DFT results

r2SCAN gives CsRbAuSb (P2_1/m, monoclinic) a formation enthalpy of -0.6 eV per atom. r2SCAN gives Sn4PbGeSi2 (Cm, monoclinic) (under biaxial strain of +3% in the (001) plane, other dimensions fixed) (remark: without LO-TO splitting) a maximum zone-center phonon frequency (no LO-TO splitting) of 338 1/cm.